Formula	Symmetry	Method	Result
triclinic PdS2Cl6	P-1	r2SCAN+rVV10	S–Cl nearest-neighbor distance 2.02 angstrom; Pd–S nearest-neighbor distance 2.29 angstrom; Pd–Cl nearest-neighbor distance 2.32 angstrom
tetragonal potassium magnesium hydride K2MgH4	I4/mmm	r2SCAN	band-gap shift per unit pressure 91.5 meV/GPa; calculated change in band gap per unit volumetric strain -2.23 eV; calculated logarithmic volume derivative of the minimum direct bandgap -1.27 eV; bulk modulus of elasticity 24.3 GPa
tetragonal lanthanum magnesium silicide LaMg4Si2	P4_2/mnm	r2SCAN	average QTAIM charge of La 1.40 e; average QTAIM charge of Si -3.00 e
triclinic C10H8N2O4Zn	P-1	r2SCAN+rVV10	bulk elastic modulus 16 GPa
monoclinic cesium silver beryllium fluoride CsAgBeF4	P2_1/m	r2SCAN+SOC	energy separation of the spin-split valence bands 0.00 meV; valence-band spin-splitting constant 0.00 eV Å; conduction-band spin splitting Δc 0.00 meV; conduction-band spin-splitting coefficient α 0.00 eV Å
monoclinic C2H9BKN	P2_1/c	r2SCAN+rVV10	shear modulus G 5.4 GPa; Young's modulus 13.9 GPa; Poisson ratio (ν) 0.30; mass per unit volume 1.21 g/cm^3; bulk modulus of elasticity 11.3 GPa; universal elastic anisotropy index 1.1
monoclinic Sc-Rh compound Sc5Rh2	C2/c	r2SCAN	elastic stiffness C11 97.1 GPa; elastic stiffness C12 70.5 GPa; elastic stiffness C13 67.8 GPa; elastic stiffness C22 111 GPa; elastic stiffness C23 76.1 GPa; elastic stiffness C33 111 GPa
trigonal cesium rubidium cobalt bromide Cs3RbCo2Br8	P-3m1	r2SCAN+U+rVV10	mean atomic volume 39.1 Å^3/atom